We ran optB86b-vdW on ZrWSe2Te2 (P2/m) and found that its volume per atom is 24.7 Å3/atom.

When Nb6Cr (C2/m) (-1% uniaxial strain along [100]) is calculated with GFN1-xTB (tight binding), the volume per atom is 17.4 Å3/atom.

We ran AM05 on ordered PdTeSe0.5S0.5 (Pm, no. 6) and found that its volume per atom is 20.7 Å3/atom.

We ran DFT-HSE06 on In3Pd3Pt3Sc2Zr (Imm2, no. 44) (+2% (100) biaxial strain) and found that its volume per atom is 18.0 Å3/atom.